Calculated properties

We ran mTASK on N(O) in orthorhombic Hf₂O (space group Pnnm) (1-in-8 replacement) and found that its DOS within ~0.4 eV of EF is 0.285 states/eV per atom. We ran mBEEF on V(Al) (q = 0) (site 4 of 5) in orthorhombic Pt₃NiCuAl₇ (space group Amm2) (24-site supercell) and found that its DOS within ~0.4 eV of EF is 0.413 states/eV per atom. We ran HLE17 on orthorhombic RuIrCu₂Al₈ (space group C222) and found that its DOS within ~0.4 eV of EF is 0.392 states/eV per atom. When a neutral In vacancy in La5Ag2In (space group I4/mcm) (32-atom cell) is calculated with GGA-PBEsol, the DOS within ~0.4 eV of EF is 1.302 states/eV per atom. When Lu(Y) (16-fold site) in monoclinic YNi₃ (space group C2/m) (1-in-9 replacement) is calculated with GGA-PBEsol, the DOS within ~0.4 eV of EF is 0.994 states/eV per atom, the spin polarisation near the Fermi level is -6.41 % and the largest on-site spin moment is 0.091 μB. When rhombohedral VMoMnFeAl (space group R3m) is calculated with HSE12, the DOS within ~0.4 eV of EF is 0.344 states/eV per atom. When Ga substituting for Si (site 2 of 5) in Si4C (space group Imm2) (1 in 40) is calculated with BEEF-vdW, the DOS within ~0.4 eV of EF is 0.086 states/eV per atom. When V(In) (q = 0) (site 2 of 2) in tetragonal PtPd₁₂In₃ (space group P4/mmm) (32-site supercell) is calculated with GGA-PBEsol, the DOS within ~0.4 eV of EF is 1.069 states/eV per atom. We ran HSE on V(Pt) (q = 0) (site 3 of 6) in monoclinic Ir₂Pt₆GeSi₇ (space group Pm) (32-site supercell) and found that its DOS within ~0.4 eV of EF is 0.146 states/eV per atom. When Hᵢ (q = 0) in tetragonal La₂Zn₃MnGe₄ (space group P4̄m2) (30-site supercell) is calculated with r²SCAN+rVV10, the DOS within ~0.4 eV of EF is 0.322 states/eV per atom, the spin polarisation near the Fermi level is -32.81 %, the total spin magnetic moment of the cell is 10.83 μB and the largest on-site spin moment is 3.811 μB. When a neutral Au vacancy (site 3 of 3) in Sr2Au4AgZn3 (space group P-4m2) (30-atom cell) is calculated with GGA-PBEsol, the DOS within ~0.4 eV of EF is 0.402 states/eV per atom. We ran HSE12s on cubic Pd₂AgTe₄ (space group Fd3̄m) and found that its DOS within ~0.4 eV of EF is 0.480 states/eV per atom. We ran OFR2 on V(Hf) (q = 0) (site 2 of 2) in tetragonal MgHf₃Pd₁₂ (space group P4/mmm) (32-site supercell) (remark: doubtful) and found that its DOS within ~0.4 eV of EF is 0.658 states/eV per atom. We ran HSE on Al substituting for Ga in Zr5Ga3 (space group P63/mcm) (16.7% Al) and found that its DOS within ~0.4 eV of EF is 0.656 states/eV per atom. When Al(Ga) (q = 0) in monoclinic Fe₆Ga₂Al (space group C2/m) (27-site supercell) is calculated with HSE, the DOS within ~0.4 eV of EF is 0.249 states/eV per atom, the spin polarisation near the Fermi level is -21.77 %, the total spin magnetic moment of the cell is 47.77 μB and the largest on-site spin moment is 2.923 μB. We ran HISS on Sc2Ir3In2 (space group Cm) and found that its DOS within ~0.4 eV of EF is 0.456 states/eV per atom. We ran GGA-PBEsol on Si substituting for As in ZrPt5As (space group P4/mmm) (1 in 4) and found that its DOS within ~0.4 eV of EF is 0.392 states/eV per atom. We ran GGA-PBEsol on Zn(Ga) in hexagonal Sc₁₀Ga₃As₃ (space group P6̄2m) (1-in-6 replacement) and found that its DOS within ~0.4 eV of EF is 0.808 states/eV per atom. We ran r²SCAN+rVV10 on Cu(Pd) (site 3 of 3) in tetragonal Fe₆CoPd₃Ni₂ (space group P4mm) (doped with 16.7% copper) and found that its DOS within ~0.4 eV of EF is 0.659 states/eV per atom, its spin polarisation near the Fermi level is -60.59 %, its total spin magnetic moment of the cell is 44.7 μB and its largest on-site spin moment is 3.188 μB. We ran HSE on Mg substituting for Ag in AgCu4Bi (space group F-43m) (1 in 4) (remark: doubtful) and found that its DOS within ~0.4 eV of EF is 0.215 states/eV per atom. When Ta(Sc) (3-fold site) in hexagonal Sc₄P₃Te (space group P6₃/mmc) (doped with 12.5% tantalum) is calculated with HSE, the DOS within ~0.4 eV of EF is 0.257 states/eV per atom. We ran GGA-PBEsol on orthorhombic Ag₂PO₄ (space group Fddd) and found that its DOS within ~0.4 eV of EF is 0.342 states/eV per atom. When Si(In) (next to 3 S and 3 Se) in monoclinic In₄Se₃S₂ (space group C2/m) (1-in-12 replacement) is calculated with DFT-LDA, the DOS within ~0.4 eV of EF is 0.246 states/eV per atom. We ran DFT-LDA on LaRuFeP2 (space group I-4m2) and found that its DOS within ~0.4 eV of EF is 0.617 states/eV per atom.